Calculated properties

Ba2Ca2Zn2AsPBi2 (Cm), on the lattice of Ba2Ca2Cd2AsPBi2 by r2SCAN meta-GGA (remark: doubtful: the result may have an error that comes from the set-up or the analysis) => mean distance from the Zn site to its first shell of neighbours 2.818 Å
Zn9Mn3Y (C2/m, #12) by GGA-PBEsol (remark: not the ground state) => mean distance from the Zn site to its first shell of neighbours 2.787 Å